Computed values

Within GGA-PBEsol, a film with its surfaces parallel to the (100) planes of lanthanum gallate (LaGaO3) (thickness ~8 Å, Se replacing the outermost O atoms) is found to have a calculated E_gap of 1.13 eV.
WAg (space group #221) was studied in GGA-PBE, where its DOS within ~0.4 eV of EF equals 1.070 states/eV per atom.